Calculated properties

Compound & Space group & Case & Functional & Remark & Solute–vacancy binding energy (positive = attractive) [eV] \\
\hline
HfC (hafnium(IV) carbide) & Fm-3m & Al diffusion via vacancies, on C's site, paired with a vacancy of C & r2SCAN meta-GGA & not checked against measurements & 0.09 \\
Nb2N (niobium subnitride) & P-31m & Ir diffusion via vacancies, on Nb's site, paired with a vacancy of Nb & PBEsol on r²SCAN geometries & not checked against measurements & 0.58 \\
HfN (hafnium(III) nitride) & Fm-3m & vanadium diffusion via vacancies, on Hf's site, paired with a vacancy of Hf & RPBE on r²SCAN geometries & not checked against measurements & 0.11 \\
RuAl (ruthenium monoaluminide) & Pm-3m & Ge diffusion via vacancies, starting from Ge on Ru's site and a vacancy of Ru, whose lowest pair has Ge moved to Al's site & PBEsol on r²SCAN geometries & not checked against measurements; the host rearranges differently round the pair and the lone vacancy & 0.60 \\
ScAl & Pm-3m & Li migration by the vacancy mechanism, on Al's site, paired with a vacancy of Al & r2SCAN meta-GGA & not checked against measurements & -0.09 \\
ZrSi2 (zirconium disilicide) & Cmcm & Cu diffusion via vacancies, on Zr's site, paired with a vacancy of Zr, axes c < a < b & PBEsol on r²SCAN geometries & not checked against measurements & -0.05 \\
TiN & Fm-3m & Be migration by the vacancy mechanism, on N's site, paired with a vacancy of N & optB86b-vdW on r²SCAN geometries & not checked against measurements & 0.06 \\
Ru2Al3 & I4/mmm & V migration by the vacancy mechanism, on Ru's site, paired with a vacancy of Ru & PBEsol on r²SCAN geometries & not checked against measurements & 0.17 \\